In$_{2}$CuZr [P4/mmm] by MACE-MPA-0 (machine-learned potential) -> G$_{VRH}$ 52.40 GPa, Hill Young's modulus E$_{H}$ 132.0 GPa, elastic modulus C$_{11}$ 140.6 GPa, elastic modulus C$_{12}$ 55.34 GPa, elastic modulus C$_{13}$ 70.08 GPa, elastic modulus C$_{33}$ 152.5 GPa
MoNi2Zn [P4/mmm] by PET-OMat-S (machine-learned potential) -> G$_{VRH}$ 83.53 GPa, Hill Young's modulus E$_{H}$ 217.9 GPa, elastic modulus C$_{11}$ 324.4 GPa, elastic modulus C$_{12}$ 101.0 GPa, elastic modulus C$_{13}$ 148.7 GPa, elastic modulus C$_{33}$ 232.9 GPa
WPtAu [P4/nmm] by EAM (force field) (remark: doubtful: it relaxed to a cell whose proportions differ from the given one's by over 8%) -> G$_{VRH}$ 23.52 GPa, Hill Young's modulus E$_{H}$ 67.30 GPa, elastic modulus C$_{11}$ 207.7 GPa, elastic modulus C$_{12}$ 117.7 GPa, elastic modulus C$_{13}$ 159.9 GPa, elastic modulus C$_{33}$ 166.4 GPa
Cu$_{4}$IrTa [F$\bar{4}$3m] by PET-OMat-S (machine-learned potential) -> G$_{VRH}$ 85.24 GPa, Hill Young's modulus E$_{H}$ 223.8 GPa, elastic modulus C$_{11}$ 328.5 GPa, elastic modulus C$_{12}$ 134.1 GPa, elastic modulus C$_{44}$ 78.08 GPa, Poisson's ratio (Hill) 0.312
MoNiF$_{6}$ [R$\bar{3}$] by MACE-MPA-0 (machine-learned potential) -> G$_{VRH}$ 24.79 GPa, Hill Young's modulus E$_{H}$ 56.12 GPa, elastic modulus C$_{11}$ 52.03 GPa, elastic modulus C$_{12}$ -5.96 GPa, elastic modulus C$_{13}$ 20.20 GPa, elastic modulus C$_{33}$ 78.00 GPa
ordered Sc$_{0.25}$In$_{0.25}$Al$_{0.5}$N [P2/m] by PBEsol -> G$_{VRH}$ 149.0 GPa, Hill Young's modulus E$_{H}$ 365.8 GPa, Poisson's ratio (Hill) 0.227, longitudinal wave velocity of the polycrystalline aggregate 8.713 km/s, S-wave velocity of the polycrystalline material 5.176 km/s
MgSO4 [Cmcm] by PBEsol -> G$_{VRH}$ 52.08 GPa, Hill Young's modulus E$_{H}$ 126.3 GPa, Poisson's ratio (Hill) 0.213, longitudinal wave velocity of the polycrystalline aggregate 6.879 km/s, S-wave velocity of the polycrystalline material 4.156 km/s
GaAl2PSb2 [P3m1] by PBEsol -> G$_{VRH}$ 33.23 GPa, Hill Young's modulus E$_{H}$ 84.28 GPa, elastic modulus C$_{11}$ 109.6 GPa, elastic modulus C$_{12}$ 38.32 GPa, elastic modulus C$_{13}$ 32.20 GPa, elastic modulus C$_{33}$ 120.2 GPa